Simulation summary

monoclinic AgGe2As3 (Cc) by r²SCAN => magnetic moment 0.00 Bohr magnetons per atom
rhombohedral ordered CdSe0.2S0.8 (R3m) by r2SCAN+rVV10 => magnetic moment 0.00 Bohr magnetons per atom